Simulation summary

Q: What does DD-PBE0 give for F on O's site in amorphous In-Zn oxide (In:Zn = 1:3) (at an O site originally bonded to Zn at 1.95 Å, Zn at 2.00 Å, Zn at 2.03 Å, In at 2.05 Å, Fermi level at the conduction band minimum, against ½F2 and ½O2) (remark: a learned potential made the glass; not checked against measurements; one site in one model)?
A: The E^f (q = +1) is -0.49 eV.